Within r2SCAN+rVV10//rev-vdW-DF2, the reaction MoOF4* → MoOF3* + F* on Mo(110) precovered with 14.3 Zn per nm² (1.12 nm² cell) (remark: the same calculation in rev-vdW-DF2 missed its lab check on clean surfaces' barriers; DFT didn't follow the whole path; it binds differently on the clean surface) is found to have a change in apparent activation energy relative to the clean surface, both measured from the gas phase of 3.04 eV.

Within rev-vdW-DF2, N2O* → N2* + O* on Ru(0001) at a DMPD precoverage of 1.3 nm⁻² (1.59 nm² cell, dmpd: 2,4-dimethylpentadienyl) (remark: this method missed its lab check on clean surfaces' barriers; the clean surface's value is doubtful; the clean surface's cell may differ in width) is found to have a change in apparent activation energy relative to the clean surface, both measured from the gas phase of -0.15 eV.

the reaction Rh(C2H4)2(acac)* → Rh(C2H4)(acac)* + C2H4* on Rh(111) precovered with 11.4 Al per nm² (1.57 nm² cell, acac: acetylacetonate) was studied in r2SCAN+rVV10//rev-vdW-DF2 (remark: the same calculation in rev-vdW-DF2 missed its lab check on clean surfaces' barriers; the layer has a lower arrangement that the search missed; the barrier may be far too high, as the path may not begin at the reactant's lowest pose; the surface itself rearranges; the energy of spin polarization is rev-vdW-DF2's; the search may have missed a lower arrangement of the layer; the slab's lower magnetic state isn't used; the clean surface's value is doubtful; it binds differently on the clean surface), where its change in apparent activation energy relative to the clean surface, both measured from the gas phase equals -1.40 eV.

Within r2SCAN+rVV10//rev-vdW-DF2, the reaction BH3* → BH2* + H* on Ir(111) precovered with 1.9 acac per nm² (1.61 nm² cell, acac: acetylacetonate) (remark: the same calculation in rev-vdW-DF2 missed its lab check on clean surfaces' barriers; the saddle is mainly another motion than the bond's breaking; the clean surface's cell may differ in width; the clean surface's value is doubtful; further bonds break past the saddle) is found to have a change in apparent activation energy relative to the clean surface, both measured from the gas phase of 0.20 eV.